Computed values

In3AlP2As2 in Pmm2, Hg incorporated on the In sublattice (site 1 of 2), 8.33% Hg-doped by r2SCAN meta-GGA → lattice parameter a 4.148 Å, b-axis length 8.341 Å, c-axis length 5.902 Å, average bond length at the dopant site (4 nearest neighbors) 2.589 Å, volume change per atom -0.139 %
anatase-type SnO2 in I41/amd, (100) surface, 8.0 Å film by HSE06@PBE → calculated energy gap 3.30 eV; vs measured: bulk SnO2 (tetragonal): band gap 3.6 eV (bulk value)